Calculated properties

Calculations on Al2Te3 (Cmc2_1, no. 36) with r2SCAN yield a calculated energy gap of 1.99 eV. In the lab, Al2Te3 (hexagonal, P63mc) shows a band gap of 2.3 eV.

Calculations on TiTa3Ni12 (P4/mmm, no. 123) with r2SCAN yield a calculated energy gap of 0.00 eV.

Calculations on Zn8Al8BiAs7S8 (Cm, no. 8) with r2SCANh yield a calculated energy gap of 0.97 eV.

Calculations on Na3Lu5Ag2O10 (R-3m, no. 166) with HSE06 yield a calculated energy gap of 4.05 eV.

Calculations on CaTi2O5 (P21) with HSE06 yield a calculated energy gap of 3.53 eV.

Calculations on Ca3Hg3Sb4 (I-43d) with HSE06 yield a calculated energy gap of 0.62 eV.

Calculations on BaSr4O5 (I4/m) with r2SCAN+rVV10 yield a calculated energy gap of 3.00 eV.

Calculations on RbY2AsTe2 (P6_3/mmc, no. 194) with r2SCAN+rVV10 yield a calculated energy gap of 0.61 eV.